DFT results

Calculations on a Ga-site vacancy in monoclinic gallium sesquioxide (charge 0, spin 1/2, on the Ga site with 4 O at a mean 1.84 Å, about C1 symmetry, nucleus: Ga with 6 O at 1.92 to 2.20 Å, 2.2 Å from the atom with the most spin) with PBEsol on HSE06 geometries (remark: this charge is never the stable one) yield an integrated spin magnetization in the atom's Voronoi volume of -0.001 electrons.
With r²SCAN+rVV10, we obtain for an N atom (bonded to N and C, and to Al of the surface) of intact adsorbed benzotriazole on clean (110)-oriented NiAl surface (θ = 1.08 nm⁻²) a d(N–N) of 1.33 Å, a N–C bond length of 1.37 Å, an adsorbate–surface N–Al bond length of 2.01 Å and a height h above the top non-H atom of the adsorbate-free slab of 1.9 Å.
Calculations on an O atom (bonded to 1 Ga and 3 Zn; 3.28 Å from the defect) at an O vacancy (charge 0; the missing O was bonded to 1 Ga and 2 Zn; nearest metals Ga at 1.6 Å, Zn at 1.7 Å, Zn at 1.8 Å, In at 3.0 Å and Ga at 3.4 Å) in amorphous In-Ga-Zn oxide (In:Ga:Zn = 5:1:3) with r2SCAN (remark: not checked against measurements; a learned potential made the glass; with the core hole its sign may differ) yield an initial-state O 1s core-level binding energy shift relative to the O average in the defect-free film of 0.49 eV and an initial-state chemical shift of the O 1s XPS binding energy from the same atom's defect-free value of -0.08 eV.
With r2SCAN, we obtain for an In atom (bonded to 6 O; to 5 O without the defect; 3.35 Å from the defect) at an O vacancy (charge +2; the missing O was bonded to 4 In; nearest metals In at 2.3 Å, In at 2.3 Å, In at 2.3 Å, In at 2.5 Å and In at 3.3 Å) in amorphous In-Zn-O with In:Zn = 1:1 (remark: not checked against measurements; a learned potential made the glass; the structure isn't a minimum in HSE06; includes a lasting rearrangement of the glass; without the cell's charged background, about 0.2 eV higher per unit of positive charge; with the core hole its sign may differ) an initial-state In 1s core-level binding energy shift relative to the In average in the defect-free film of -0.16 eV and an initial-state chemical shift of the In 1s XPS binding energy from the same atom's defect-free value of -0.40 eV.
With scalar-relativistic PBE0, we obtain for the S–Ti pair (neutral atoms, isolated) (most stable electronic state found, E = 0 for the dissociated atoms) (remark: not checked against measurements) an interaction energy at a separation of 0.15 Å of 12023.6 eV, an interaction energy at a separation of 0.2 Å of 6896.4 eV, an interaction energy at a separation of 0.25 Å of 4414.2 eV, an interaction energy at a separation of 0.3 Å of 2965.5 eV, an interaction energy at a separation of 0.35 Å of 2021.8 eV and an interaction energy at a separation of 0.4 Å of 1425.7 eV.
With optB88-vdW//r²SCAN+rVV10, we obtain for the reaction Ru(tmm)(CO)3 → C7H5O3Ru* + H* (by C-H scission; Ru(tmm)(CO)3 = tricarbonyl(trimethylenemethane)ruthenium) on clean Pt(111) (surface cell area 1.07 nm²) (remark: r2SCAN+rVV10 missed its lab check on barriers; its electronic state is in doubt; the adsorbed molecule has a nearly broken bond) an activation barrier from the adsorbed state of 1.14 eV.
Calculations on EtSH adsorbed on bare wurtzite ZnO(10-10) (coverage 0.75 per nm², reacted: split into C2H5S (on Zn) and H (on O), 1 S-H bond opened) with HSE06-D3//r²SCAN+rVV10 (remark: not checked against measurements; other products may be lower) yield a reactive adsorption energy relative to the gas-phase molecule (negative = exothermic) of -1.82 eV.
With rev-vdW-DF2, we obtain for SiF₂* → SiF* + F* on the Si-terminated (101̄1) surface of hexagonal MoSi₂ a silicon-fluorine distance in the activated complex (bond being broken) of 1.75 Å, a rigid-slab imaginary frequency at the first-order saddle point, given as a positive number of 49 cm-1, a net Bader charge of the adsorbate at the transition state of -0.38 e and a zero-point energy correction to the forward activation energy of -0.02 eV.
Calculations on Zr solute substituting for Rh at the edge dislocation with Burgers vector 1/2⟨110⟩ in elemental rhodium in Fm3̄m, no. 225 (b = 1/2⟨110⟩, ξ ∥ ⟨112⟩, (111) glide plane, defect repeated periodically every 9.3 Å along the line) with PBEsol (remark: the same calculation in r2SCAN missed its lab check in other metals) yield a defect–dislocation binding energy, positive for attraction of 0.78 eV.
Calculations on a Si dangling bond with three Si back-bonds in the near-interface region of Si(001) covered by Si₂N₂O (1.0 Å into the Si from interface 2, total charge +1, reaction: Si-H → bare Si + H in a nearby bond) with r2SCAN (remark: one path at one site in one model; the products have a lower arrangement; the same calculation in HSE06 missed its lab check) yield an energy of the final state relative to the neutral passivated site alone and a hole at the valence edge of Si of 1.82 eV.
Calculations on an O atom (neighbours Ga at 2.00 Å (which has 5 O), Ga at 2.02 Å (4 O), In at 2.25 Å (4 O), In at 2.27 Å (3 O); 3.01 Å from the defect) at an O vacancy holding one H (charge 0; as H on metal; the missing O was bonded to 2 In and 2 Zn; nearest metals In at 1.8 Å, In at 2.2 Å, Zn at 2.3 Å, Zn at 2.5 Å and Ga at 4.0 Å) in low-density a-InGaZnO₄ model with ρ = 5.24 g·cm⁻³ with HSE06 on r²SCAN geometries (remark: not checked against measurements; a learned potential made the glass; this form is never the stable one in HSE06) yield an A_iso(¹⁷O) of -146 MHz, a principal value of A(¹⁷O) with the smallest magnitude of -127 MHz, an intermediate-magnitude ¹⁷O A-tensor principal component of -128 MHz and a largest-magnitude principal value of the ¹⁷O hyperfine tensor of -183 MHz.
Calculations on the aqueous equilibrium [Ru(NH3)(H2O)5]²⁺ + NH3 ⇌ [Ru(NH3)2(H2O)4]²⁺ + H2O with PBE0-D3(BJ)/SMD//B3LYP-D4 with 12 explicit outer waters (remark: the same calculation in ωB97M-V/SMD missed its lab check; the method's mean absolute error on like measurements is 2.2 log units) yield a decadic logarithm of the complexation constant at 25 °C of 8.8.